Calculated properties

Formula & Case & Method & Remark & Newly formed Y-O bond length in the product [Å] \\
\hline
amorphous SiO$_{2}$ with 4.1×10¹⁴ OH/cm² & reaction O-H* + Y(MeCp)3 → O-Y(MeCp)2* + MeCpH (Y(MeCp)3 = tris(methylcyclopentadienyl)yttrium), 1.45 nm² periodic slab model & r2SCAN+rVV10 & one patch of a glass that a learned potential made; the slab has a lower form & 2.10 \\